{"formula": "(101) face of alpha-cristobalite SiO₂ carrying 4.9 hydroxyls per square nanometre as single silanols", "case": "N atom (in C12H31MoN4; bonded to 2 C and Mo; N-C 1.45 Å, N-Mo 1.97 Å) of the adsorbed product of the step O-H* + Mo(NtBu)2(NMe2)2 → O-Mo(NtBu)(NHtBu)(NMe2)2*, 0.61 nm⁻² coverage", "xc": "PBEsol ΔSCF on r²SCAN+rVV10 geometries", "remark": "not checked against measurements; the product may have lower forms", "core-level N 1s binding-energy shift (relative to N bonded to 2 C and Mo in gaseous Mo(NtBu)2(NMe2)2) [eV]": 0.28}
{"formula": "Ru(0001) surface with a monolayer of hydrogen adsorbed at fcc hollow sites", "case": "N atom (in C8H25N4Ti, which has no bond to the surface; bonded to H, 2 C and Ti) of reacted Ti(NMe2)4 (turned into C8H25N4Ti (with H from the slab, with no bond to the surface)), 0.99 nm⁻² coverage", "xc": "PBEsol ΔSCF on r²SCAN+rVV10 geometries", "remark": "not checked against measurements; other products may be lower; the hole is probably overscreened in this small cell; a charge-transfer final state, so the main line may lie higher", "N 1s binding energy shift with respect to N bound to 2 C and one Ti in gas-phase TDMAT (work function of the adsorbate-free surface added) [eV]": 2.82}
{"formula": "(0001) surface of β-Si₃N₄ with NH₂ and NH coverages of 6.0 and 6.0 nm⁻²", "case": "N atom (in Cl3H3MoN2; bonded to H, N and Mo) of the adsorbed product of the step N-MoCl4* + N2H4 → N-MoCl3(NHNH2)* + HCl (earlier: MoCl5 binds at N-H and loses Cl as HCl), 0.67 nm⁻² coverage", "xc": "HSE06 ΔSCF on r²SCAN+rVV10 geometries", "remark": "not checked against measurements; the product may have lower forms", "N 1s XPS chemical shift referenced to the N atom bonded to N and 2 H in the free N₂H₄ molecule [eV]": -3.80}
{"formula": "bare (-111) surface of monoclinic HfO₂", "case": "N atom (in C3H10NSi; bonded to H and Si, and to Hf of the surface) of reacted SiMe3(NHSiMe3) (split into C3H9Si (on O) and C3H10NSi (on Hf)), 0.76 nm⁻² coverage", "xc": "PBEsol ΔSCF on r²SCAN+rVV10 geometries", "remark": "not checked against measurements; other products may be lower", "core-level N 1s binding-energy shift (relative to N bonded to H and 2 Si in gaseous SiMe3(NHSiMe3)) [eV]": -1.37}